{"formula": "amorphous Ta2O5 with 4.7 OH groups per square nanometer", "case": "reaction O-H* + AlMe2(OiPr) → O-AlMe(OiPr)* + CH4 (first ligand exchange), 1.27 nm² cell", "xc": "RPBE//r²SCAN+rVV10", "remark": "not checked against measurements; one patch of a glass that a learned potential made", "adsorption energy before reaction (negative if bound) [eV]": -1.00, "reaction energy (from the separated reactants to the separated products) [eV]": -2.46, "reaction energy (from the separated reactants to the adsorbed products, before desorption) [eV]": -2.21, "desorption energy of the gaseous product [eV]": -0.25}
{"formula": "the aqueous cleavage of the Si-O bond of Si(OSiH3)(OH)2-OSiH3 (a cluster model of SiO2) by HF with HCl", "case": "3 further explicit waters, etchant at 1 mol/L, its parts already together, associative path", "xc": "PBE0-D3(BJ)/SMD//B3LYP-D4", "remark": "this method missed its lab check; in ωB97M-V/SMD it lies below a neighboring minimum, so is no barrier from that side", "Gibbs energy of the second transition state relative to the separated reactants (H transfer, 25 °C) [kJ/mol]": 43.6, "Gibbs energy of the third transition state relative to the separated reactants (H transfer, 25 °C) [kJ/mol]": 41.7}
{"formula": "amorphous SiCN:H dielectric whose H atomic fraction is 39% (represented by Si36N22C28H54)", "case": "reaction Si-C + HF → Si-F + H-C of one molecule with one Si-C bond, at one 1.89 Å bond picked for a low product, with the attacked Si bonded to 1 H, 1 N and 2 C, and the leaving C to 1 H and 3 Si at angles of 90°, 110° and 146° to the bond", "xc": "r²SCAN+rVV10", "remark": "this method missed its lab check on reaction energies; the glass is a bond-switching model", "reaction energy (from the free gas and the empty glass, negative if favourable) [eV]": -2.65}
{"formula": "surface reaction CHCCHCHCHCHO_ads → CHCCHCCHCHO_ads + H_ads on single-crystal Ru(0001)", "xc": "harmonic transition-state theory on r²SCAN+rVV10//rev-vdW-DF2", "remark": "the same calculation in rev-vdW-DF2 missed its lab check on barriers", "log10 of the forward rate constant in s⁻¹ (200 °C)": 10.4, "log10 of the forward rate constant in s⁻¹ (300 °C)": 10.9, "log10 of the forward rate constant in s⁻¹ (400 °C)": 11.3, "log10 of the backward rate constant in s⁻¹ (300 °C, per site at unit coverages)": 6.3}
{"formula": "gas-phase reaction SnOI2⁺ → SnOI⁺ (rearranged) + I", "xc": "ωB97M-V//ωB97X-D3(BJ)", "remark": "not checked against measurements", "dissociation energy at 0 K [eV]": 0.24}
{"formula": "rutile TiO2 with 1 Y for Ti and 1 interstitial H in 8 formula units", "case": "lowest arrangement found, stress-free, space group P1", "xc": "HSE06 on r²SCAN+rVV10 geometries", "remark": "not checked against measurements", "calculated band gap [eV]": 3.79}
{"formula": "3C-SiC (F-43m) with Bi on 3.12% of the Si sites (1.5×10²¹ cm⁻³)", "case": "periodic array of neutral dopants, at the undoped r2SCAN lattice, no spin-orbit coupling", "xc": "LAK on r²SCAN geometries", "remark": "not checked against measurements", "shift of the valence band edge on doping (aligned at the host's cores) [eV]": -0.051, "spectral weight kept by the valence band edge [%]": 96, "share of the valence band edge on Bi [%]": 1.9, "shift of the conduction band edge on doping (aligned at the host's cores) [eV]": -0.079, "spectral weight kept by the conduction band edge [%]": 97, "share of the conduction band edge on Bi [%]": 5.2}
{"formula": "β-Si3N4(0001) with 6.0 OH/nm² and 6.0 NH/nm²", "case": "tetraisopropoxohafnium adsorbed, 1.50 nm² cell", "xc": "HSE06-D3(BJ)//r²SCAN+rVV10", "remark": "not checked against measurements; the slab has a lower form", "molecular adsorption energy (negative if bound) [eV]": -1.66}
{"formula": "clean Mo(110)", "case": "C atom (bonded to H and 2 C, and to 2 Mo of the surface; one of 2 alike) of intact adsorbed Mo(C6H6)2, coverage 0.89 per nm²", "xc": "RPBE ΔSCF on r²SCAN+rVV10 geometries", "remark": "not checked against measurements; partly dissociated, with a bond stretched by over 18%; at best metastable, as a reacted form is lower", "core-level C 1s binding-energy shift (relative to C bonded to H, 2 C and Mo in gaseous Mo(C6H6)2, after adding the adsorbate-free surface's work function) [eV]": -1.19}
{"formula": "free-standing cubic (P-43m) ZrO2(111) slab with 5 cation layers", "case": "at +3% biaxial strain, bare, held to its symmetry", "xc": "r²SCAN+rVV10", "remark": "not checked against measurements; keeps its phase only while its symmetry is held", "mean bond length in cation layer 1 (counted from the polarization's positive face) [Å]": 2.188, "mean bond length in cation layer 2 (counted from the polarization's positive face) [Å]": 2.181, "mean bond length in cation layer 3 (counted from the polarization's positive face) [Å]": 2.189, "mean bond length in cation layer 4 (counted from the polarization's positive face) [Å]": 2.184, "mean bond length in cation layer 5 (counted from the polarization's positive face) [Å]": 2.178}
{"formula": "Al-for-Ni substitution in amorphous Zr61Ni39", "case": "mean over sites", "xc": "RPBE on r²SCAN geometries", "remark": "the same calculation in r2SCAN missed its lab check; a learned potential made the glass; some hops differ from the host atom's; only 2 sites gave a value; sites were chosen for an easy hop of the host's atom", "activation energy of the vacancy hop relative to Ni's own (barrier difference less binding) [eV]": 0.05}
{"formula": "electron-induced dipolar dissociation of gaseous BrCN into CN⁻ and Br⁺", "case": "parent molecule: cyanogen bromide", "xc": "B2GP-PLYP-D3(BJ)//ωB97X-D3(BJ)", "remark": "not checked against measurements", "thermochemical threshold energy at 0 K [eV]": 11.56}
{"formula": "perovskite SrTiO3 with 4 Ca for Sr in 8 formula units", "case": "one quasi-random cell, (110) film at 0% biaxial strain, space group Pm", "xc": "r²SCAN+rVV10", "remark": "not checked against measurements; for one orientation of the dopants", "mean in-plane stress (positive if tensile) [GPa]": 0.6}
{"formula": "splitting of surface-bound NH into adsorbed hydrogen and nitrogen atoms on Al/Sc-terminated Al3Sc(111)", "xc": "r²SCAN+rVV10//rev-vdW-DF2", "remark": "not checked against measurements", "reaction energy (each species adsorbed separately) [eV]": 0.48}
{"formula": "adsorbed NH2 on the N/Ti-terminated (100) surface of TiN", "case": "1.07 nm² cell", "xc": "optB88-vdW//rev-vdW-DF2", "remark": "not checked against measurements", "mean formation energy per adsorbate (0.9 per nm², against NH3(g) and H2(g)) [eV]": -0.44, "mean formation energy per adsorbate (3.7 per nm², against NH3(g) and H2(g)) [eV]": -0.49, "mean formation energy per adsorbate (5.6 per nm², against NH3(g) and H2(g)) [eV]": -0.50, "mean formation energy per adsorbate (7.5 per nm², against NH3(g) and H2(g)) [eV]": -0.49, "mean formation energy per adsorbate (9.3 per nm², against NH3(g) and H2(g)) [eV]": -0.46, "mean formation energy per adsorbate (11.2 per nm², against NH3(g) and H2(g)) [eV]": -0.42}
{"formula": "V_O–N complex near the a-Al2O3/a-InGaZnO4 interface", "case": "0.7 Å into the amorphous InGaZnO4 from interface 2", "xc": "TASK", "remark": "one site in one model; the glass itself may hold the carrier; includes a wider rearrangement of the stack; an unsure charge correction; the same calculation in HSE06 missed its lab check", "transition level above valence band of amorphous InGaZnO4 (+3/+1) [eV]": 0.20}